[DFT (r2SCAN)] FeCo2Si6 [I4/mmm], (101) surface: surface energy σ = 1.75 J/m^2
[DFT (r2SCAN)] CaYHf₂N₄ [P2/m, no. 10], (111)-oriented surface: surface energy σ = 1.27 J/m^2
[DFT (r2SCAN)] Sr3Ca3Pb2O8 [R3m], (01-12) surface: surface energy σ = 0.50 J/m^2
[DFT (r2SCAN)] CoNiSi₄ [I4₁/amd, no. 141], (110)-oriented surface, spin-restricted: surface energy σ = 1.75 J/m^2
[DFT-PBEsol] MgZr3N4 [Pm-3m], (100) surface: surface energy σ = 1.51 J/m^2
[r2SCAN+rVV10] BeSi3B21As3 [P1], (12-1) surface (remark: may be polar): surface energy σ = 2.75 J/m^2
[DFT (r2SCAN)] Ag₅Pb₂O₆ [P-31m, no. 162], (10-10)-oriented surface: surface energy σ = 0.53 J/m^2
[DFT (r2SCAN)] PdCdAs [F-43m, no. 216], (111)-oriented surface: surface energy σ = 0.76 J/m^2
[r2SCAN+rVV10] ScBr₂Cl [Immm, no. 71], (010)-oriented surface: surface energy σ = 0.11 J/m^2
[DFT (r2SCAN)] Ba₆HfO₈ [Fm-3m, no. 225], (100)-oriented surface: surface energy σ = 0.46 J/m^2
[r2SCAN+rVV10] Rb₂PrSbSe₄ [P2₁/m, no. 11], (102)-oriented surface: surface energy σ = 0.39 J/m^2
[DFT (r2SCAN)] Li₃Mg₄Ti₂Nb₃Ag₆Sn₂ [P4/mmm, no. 123], (001)-oriented surface, different surface termination: surface energy σ = 0.88 J/m^2
[DFT (r2SCAN)] BaRhSiH [P4/nmm], (001) surface: surface energy σ = 0.63 J/m^2
[DFT (r2SCAN)] CaIn₄Pb₄ [I4/mmm, no. 139], (001)-oriented surface: surface energy σ = 0.34 J/m^2
[DFT (r2SCAN)] Ta₅N₆ [P6₃/mcm, no. 193], (0001)-oriented surface: surface energy σ = 2.40 J/m^2
[DFT (r2SCAN)] Cs3GaS3 [C2/m], (11-1) surface: surface energy σ = 0.17 J/m^2